Simulation summary

Task: estimate the PBE0-D3(BJ) on r2SCAN+rVV10 geometries result for one He atom in OSG network (SiCOH) of composition Si22C22O33H66 with as many CH3 groups as silicon atoms (at one cell's lowest site, centred 2.59 Å from the nearest atom of the undisturbed glass, closest contact He to H 2.67 Å) (remark: not checked against measurements; the glass is a bond-switching model).
Answer: ΔE_sol (free gas → dissolved state, negative if exothermic) -0.04 eV

Task: estimate the ωB97M-V//r2SCAN+rVV10 result for the reaction Zn* + F* + SiCl4(g) → ZnCl* + SiFCl3(g) at the added Zn atom (originally bonded to 5 F) on ZnF2(110) with one added ZnF2 unit (1.65 nm² cell) (remark: not checked against measurements).
Answer: ligand uptake energy (negative = exothermic) -0.95 eV

Q: What does transition-state theory on HSE06-D3(BJ)//r2SCAN+rVV10 give for tricarbonyl(1,3-cyclohexadiene)ruthenium adsorbed on a full inhibitor layer of trimethoxy(propyl)silane (bound by Si(nPr)(OMe)3 + H* → SiC5H13O2* + CH4O; 2.8 per nm²), less one molecule per cell, on amorphous SiO2 with 4.1 OH per nm² (1.45 nm² cell, gas at 10 Pa) (remark: not checked against measurements; one patch of a glass that a learned potential made; the slab has a lower form; with estimated vibrations)?
A: The log10(equilibrium coverage) of the molecularly adsorbed species at 250 °C, as a fraction of sites and with reactions neglected is -7.6.

Q: What does HSE06 on r2SCAN geometries give for an O atom (bonded to 1 In, 1 Ga and 1 Zn at 1.81 to 2.09 Å) in amorphous InGaZnO4 (cooled at 3 K/ps) (defect-free, quenched sample 3) (remark: such values missed their lab check; a learned potential made the glass)?
A: The oxygen-17 quadrupolar coupling C_Q is 5.12 MHz.

Q: What does ωB97M(2)//PBE0-D3(BJ) give for the gas-phase reaction TiCp2Cl2 + H2O → TiCpCl2(OH) + CpH (remark: not checked against measurements)?
A: The heat of reaction at 298 K (ΔH, negative if exothermic) is 18.4 kJ/mol.

Q: What does r2SCAN + spin-orbit coupling give for hexagonal PtYAs (#194) (r2SCAN structure)?
A: The average carrier speed at the Fermi level is 5.50 ×10⁵ m/s.

Task: estimate the optB86b-vdW result for a 5-layer stack of MoS2 in AbA CaC BcB CbC BcB stacking (sites lettered from the bottom, anions in capitals) (remark: not checked against measurements).
Answer: VB edge position relative to E_vac on the upper side -5.472 eV and conduction band edge with respect to the vacuum level above the slab -4.524 eV

Q: What does HSE06 on r2SCAN geometries give for an O atom (bonded to 3 In and 1 Zn at 1.99 to 2.34 Å) in amorphous 2:1:1 indium-gallium-zinc oxide (defect-free, quenched sample 7) (remark: such values missed their lab check; a learned potential made the glass)?
A: The oxygen-17 quadrupolar coupling C_Q is 3.60 MHz.

Task: estimate the PBE0-D3(BJ)/SMD//B3LYP-D4 result for the aqueous cleavage of the Si-O bond of Si(OSiH3)2(SiH3)-OSiH3 (a cluster model of silicon's native oxide) by HF with H3O⁺ (3 further explicit waters, etchant at 1 mol/L, its parts already together, associative path) (remark: this method missed its lab check; the change with temperature is unreliable).
Answer: base-10 logarithm of the per-bond Eyring rate in s⁻¹ at 80 °C and a pre-associated etchant concentration of 1 mol L⁻¹ 1.1

Task: estimate the ωB97X-D3(BJ) result for gaseous SiH3(OPh)⁻ (doublet, anion of: (phenoxy)silane) (remark: the ion is at best metastable).
Answer: stockholder (Hirshfeld) charge on Si -0.01 e, minimum Hirshfeld atomic charge among terminal H atoms on the central Si -0.18 e, highest Hirshfeld charge on a terminal H atom bonded to the central Si -0.13 e, Hirshfeld charge on the phenoxo ligand -0.54 e, spin population (Hirshfeld) of the silicon atom 0.65 and minimum Hirshfeld spin population on a terminal H atom bonded to the central Si 0.01

Task: estimate the ωB97M-V/SMD//B3LYP-D4 result for the aqueous cleavage of the Si-N bond of SiF3-NHSiH3 (a cluster model of silicon nitride) by HF (3 further explicit waters, etchant at 1 mol/L, associative path) (remark: this method missed its lab check; the change with temperature is unreliable; ωB97M-V's Si-N barriers are far below those from measured etch rates).
Answer: ΔG‡ at 80 °C (maximum rise in G from the reactants or any prior minimum) 45.2 kJ/mol and common logarithm of the transition-state theory (TST) rate per bond per second in 1 molar etchant at 80 °C 6.2

Q: What does HSE06 ΔSCF on r2SCAN+rVV10 geometries give for a surface O atom (bonded to Ti; accepting an H bond from N, accepting an H bond from O; 0.2 Å below the adsorbate-free surface's top heavy atom) beside reacted SiMe2(NMe2)2 (turned into C6H19N2Si (with H from the slab, with no bond to the surface)) on hydroxylated anatase TiO2(001), with 4.7 terminal OH per nm² (coverage 0.78 per nm²) (remark: its lab check passed, but had no case like this; the real surface's full reconstruction is left out; other products may be lower)?
A: The O 1s BE (vs. E_vac of the adsorbate-free surface, one-point calibration to experiment) is 535.22 eV and the O 1s core-level shift with respect to the substrate line is -0.53 eV.

Q: What does PBEsol on rescaled r2SCAN geometries (VASP) give for As_Si at the (0001) I3 (T2) stacking fault in hexagonal Si (#194) (charge +1) (remark: not checked against measurements)?
A: The ΔE_seg (site adjacent to the fault plane, nearest position, negative = segregation favored) is -0.023 eV.

Task: estimate the r2SCAN with HSE06 band edges result for Ti substituting for Ca in cubic CaF2 (remark: this method missed its lab check).
Answer: maximum stable charge state, q_max 2 e

Task: estimate the scalar-relativistic LDA result for an isolated neutral H–He atom pair (lowest electronic state found, relative to the separate atoms) (remark: not checked against measurements).
Answer: V(r = 0.05 Å) 469.8 eV, V(r = 0.07 Å) 307.8 eV, V(r = 0.1 Å) 188.9 eV, V(r = 0.125 Å) 135.3 eV, V(r = 0.15 Å) 101.0 eV and V(r = 0.2 Å) 60.90 eV

Task: estimate the ωB97X-D3(BJ) result for gaseous Ir(CO)3.
Answer: dipole moment μ 0.44 D

Task: estimate the transition-state theory with Eckart tunneling on ωB97M-V//ωB97X-D3(BJ) (ωB97X-V for some structures) result for the vapor-phase ligand metathesis of WF6 with BH3 giving WHF5 and BH2F (remark: not checked against measurements).
Answer: log10 of the fraction of collisions leading to reaction at 100 °C (high-pressure limit) -7.9, log10 of the fraction of collisions leading to reaction at 200 °C (high-pressure limit) -7.0, log10 of the fraction of collisions leading to reaction at 300 °C (high-pressure limit) -6.3 and log10 of the fraction of collisions leading to reaction at 400 °C (high-pressure limit) -5.9

Q: What does r2SCAN-D4//ωB97X-D3(BJ) give for the gas-phase dissociative electron attachment e⁻ + AsO2F → AsO2⁻ + F (remark: not checked against measurements)?
A: The reaction threshold energy from thermochemistry at 0 K is 0.46 eV.

Q: What does r2SCAN-D4/SMD//B3LYP-D4 give for Si–H oxidation in SiH(SiH3)2–H (Si cluster model) by H2SO5(aq) (3 further explicit waters, etchant at 1 mol/L, its parts already together, one-step oxidation) (remark: this method missed its lab check; the change with temperature is unreliable; B3LYP-D4 and ωB97M-V disagree, so the saddle may be misplaced)?
A: The base-10 logarithm of the per-bond Eyring rate in s⁻¹ at 80 °C and a pre-associated etchant concentration of 1 mol L⁻¹ is -0.4 and the base-10 logarithm of the per-bond Eyring rate in s⁻¹ at 130 °C and a pre-associated etchant concentration of 1 mol L⁻¹ is 0.3.

Q: What does B3LYP-D4/C-PCM give for the first intermediate in the aqueous cleavage of the Si-O bond of Si(OH)2F-OSiH3 (a cluster model of SiO2) by water (helped by NH4⁺) (3 further explicit waters, etchant at 1 mol/L, associative path; at this point: adduct)?
A: The Si(central)–O(leaving) bond length is 1.650 Å.

Task: estimate the r²SCAN result for B substituting for Mg paired with an O monovacancy in periclase (MgO) (charge +3, Cs symmetry, local vibrational mode: the 4th highest of 4) (remark: its lab check passed, but had no case like this).
Answer: ¹¹B→¹⁰B isotope shift of the harmonic frequency for the defect's B atom 22.2 cm-1

Q: What does r2SCAN+rVV10 give for Zr-doped SrTiO3 perovskite (1 Zr replacing Ti per 4 f.u.) ((001) film at -1% biaxial strain, space group P1, pseudocubic axes a ≤ b) (remark: not checked against measurements; for one orientation of the dopants)?
A: The unit-cell dimension a is 3.913 Å, the b is 3.913 Å, the c is 4.014 Å, the V_cell/Z is 61.48 Å^3 and the average cation–anion–cation bond angle between linked octahedra is 169.3 °.

Task: estimate the rev-vdW-DF2 result for Mo(CO)6 adsorbed on bare Co(0001) (coverage 1.19 per nm², intact) (remark: the same calculation in r2SCAN+rVV10 missed its lab check; at best metastable, as a reacted form is lower in r2SCAN+rVV10).
Answer: adsorbate binding energy E_b (more negative = stronger binding) -2.43 eV

Q: What does B2GP-PLYP-D3(BJ)//ωB97X-D3(BJ) give for the gas-phase dissociative ionization e⁻ + Mo(tBu)F5 → Mo(tBu)F4⁺ (as loosely held pieces) + F + 2 e⁻ (remark: not checked against measurements)?
A: The reaction threshold energy from thermochemistry at 0 K is 11.45 eV.

Task: estimate the HSE06 result for interstitial F in a stack of amorphous Al2O3 between W(110) electrodes with 6.2 more O per nm² (1.8 Å from the electrode's outer plane at interface 1, 8.8×10¹³ per cm²) (remark: one site in one model).
Answer: number of electrons the electrode gains from the defect, from Bader analysis -0.61 and charge state of the F atom by Bader charge partitioning -0.83 e

Task: estimate the r2SCAN+rVV10 result for HfO2 (Pca2₁) doped with Zr at 50% of the cation sublattice (stress-free, one quasi-random Hf16Zr16O64 cell).
Answer: cell volume normalised by the number of cation sites 33.49 Å^3 and mean anion polar displacement (fluorite reference) 0.287 Å

Task: estimate the HSE06 on r2SCAN geometries result for an O atom (bonded to 3 In and 1 Zn; 3.51 Å from the defect) at interstitial H (charge +1; as a hydroxyl; nearest metals Zn at 2.2 Å, Zn at 2.3 Å, In at 2.7 Å, In at 2.7 Å and In at 2.8 Å) in amorphous In-Ga-Zn oxide (In:Ga:Zn = 4:1:1) (remark: such values missed their lab check; a learned potential made the glass; includes a lasting rearrangement of the glass).
Answer: oxygen-17 quadrupolar coupling C_Q 2.61 MHz

Task: estimate the HSE06 result for As substituting for O in wurtzite ZnO (in its lowest form at each charge) (remark: it may have changed its form; not checked against measurements).
Answer: change in defect formation energy at -2% biaxial strain in the (001) plane for charge state +1, with the Fermi level at the VBM 223 meV

Task: estimate the DD-r2SCAN result for interstitial C in beta-Si3N4 (P63/m) (net spin 0 μB at charge +2 and 1 μB at charge +1).
Answer: double donor level (+/2+) above E_v 1.28 eV and double donor level (+/2+) below E_c 5.67 eV

Q: What does r2SCAN+rVV10//rev-vdW-DF2 give for the elementary step SiHI3* → SiHI2* + I* on Si-terminated MoSi2(10-11) (hexagonal phase) (remark: not checked against measurements; the surface itself rearranges; an adsorbate has partly split)?
A: The reaction energy with each species adsorbed separately is -1.79 eV.

Q: What does PBEsol give for perovskite SrTiO3 with 1 Al for Ti and 1 Nb for Ti in 8 formula units (lowest arrangement found, stress-free, space group Pm, pseudocubic axes a ≤ b ≤ c, single domain at 0 K and fixed strain) (remark: the same calculation in r2SCAN+rVV10 missed its lab check; a very soft mode makes the permittivity uncertain along one axis; functionals disagree over twofold along one direction; the cell is polar, so this may be a frozen ferroelectric's response; omits the quantum motion that keeps real SrTiO3 non-polar)?
A: The Tr(ε_static)/3 is 233, the a-axis static dielectric constant is 110, the b-axis static dielectric constant is 111 and the static dielectric constant along c is 479.

Task: estimate the r2SCAN-D4//ωB97X-D3(BJ) result for the gas-phase dissociative ionization e⁻ + Rh(allyl)(CO) → Rh(allyl) + CO⁺ + 2 e⁻ (remark: not checked against measurements).
Answer: reaction threshold energy from thermochemistry at 0 K 16.17 eV